Calculated properties

Crystal	Symmetry	System	Theory	Result
Ni₂Ti	Fd3̄m, No. 227	-0.8% strain applied along the [001] axis	DFT (LDA)	density of states within about 0.2 eV of the Fermi energy 1.327 states/eV per atom; E_strained − E_unstrained 0.493 meV atom⁻¹; uniaxial stress (+ tensile, − compressive) -1.729 GPa
C15 Cr₂Ta	-	-	optB88-vdW	density of states within about 0.2 eV of the Fermi energy 1.063 states/eV per atom